DFT results

According to r2SCAN, one impact of a neutral 35 eV Ar atom on rearranged form of amorphous Si3N4 with NH2 and NH (incident along the normal, aimed at a point 0.1 Å from the highest Si atom, on a line that passes 0.60 Å from H 0.7 Å above the top and 0.66 Å from N at the top, slab at 0 K) (remark: not checked against measurements; a longer run might end differently; one trajectory, not a mean; a learned potential made the glass) has a net impact-induced energy change after slab relaxation, counting departed species at rest and taking the unimpacted slab plus free projectile as zero of 4.73 eV.

According to r2SCAN, one impact of a neutral 5 eV F atom on amorphous SiO$_{2}$ with 1.4 free OH groups per nm² (at normal incidence, lateral offsets 0.34 Å from O (0.6 Å down from the top) and 1.46 Å from Si (1.2 Å down from the top), surface at 0 K) (remark: not checked against measurements; one trajectory, not a mean; a learned potential made the glass) has an energy of the relaxed slab containing the F, plus the ejecta at rest, minus that of the untouched slab and the free projectile of -2.44 eV.

At the RPBE on r²SCAN geometries level, one impact of a neutral 25 eV Xe atom on Si0.5Ge0.5(100)-(2×1), with one Cl on each dimer atom (incident along the normal, on a line that passes 0.53 Å from Cl 2.0 Å above the top and 1.22 Å from Ge at the top, slab at 0 K) (remark: not checked against measurements; a longer run might end differently; the slab is thin for this impact; one trajectory, not a mean) shows a net impact-induced energy change after slab relaxation, counting departed species at rest and taking the unimpacted slab plus free projectile as zero of 4.39 eV.

At the r2SCAN level, one impact of a neutral 15 eV Ar atom on initially bare Si(100), with buckled dimers (p(2×2)), after adding 13.5 F per nm² (incident along the normal, on a line that passes 0.72 Å from F 1.0 Å above the top and 1.81 Å from Si 0.2 Å below the top, slab at 0 K) (remark: not checked against measurements; one trajectory, not a mean) shows a net impact-induced energy change after slab relaxation, counting departed species at rest and taking the unimpacted slab plus free projectile as zero of 1.87 eV.

At the RPBE on r²SCAN geometries level, one impact of a neutral 15 eV Ar atom on initially bare Cu(111), after adding 9.1 Cl per nm² (incident along the normal, on a line that passes 0.84 Å from Cl 1.6 Å above the top and 0.17 Å from Cu 0.4 Å below the top, slab at 0 K) (remark: not checked against measurements; the adsorbed layer starts crowded, so much of this may come from its strain's release; a longer run might end differently; one trajectory, not a mean) shows a net impact-induced energy change after slab relaxation, counting departed species at rest and taking the unimpacted slab plus free projectile as zero of -1.81 eV.

According to r²SCAN+rVV10 on r²SCAN geometries, one impact of a neutral 75 eV Ar atom on fluorinated monoclinic HfO2(-111), with 18.3 F per nm² (incident along the normal, aimed at a point 0.1 Å from the highest Hf atom, on a line that passes 0.54 Å from F 1.8 Å above the top and 0.10 Å from Hf at the top, slab at 0 K) (remark: not checked against measurements; one trajectory, not a mean) has a net impact-induced energy change after slab relaxation, counting departed species at rest and taking the unimpacted slab plus free projectile as zero of 7.77 eV.

At the PBEsol on r²SCAN geometries level, one impact of a neutral 25 eV F atom on adsorbate-free TiN(100) (at normal incidence, lateral offsets 1.08 Å from N at the top and 1.12 Å from Ti 0.2 Å down from the top, surface at 0 K) (remark: not checked against measurements; one trajectory, not a mean) shows an energy of the relaxed slab containing the F, plus the ejecta at rest, minus that of the untouched slab and the free projectile of -5.48 eV.

According to PBEsol on r²SCAN geometries, one impact of a neutral 50 eV Ar atom on bare Ru(0001) surface (perpendicular impact, aimed 0.77 Å laterally from a surface Ru atom at the very top and 1.30 Å from a deeper Ru atom 2.0 Å beneath the top, 0 K slab) (remark: not checked against measurements; one trajectory, not a mean) has a net impact-induced energy change after slab relaxation, counting departed species at rest and taking the unimpacted slab plus free projectile as zero of 4.18 eV.